Calculated properties

[r2SCAN] LaPdAg2In4(10-10) (R-3m, #166), thickness t = 4.0 Å: surface energy per unit area = 0.9 J/m²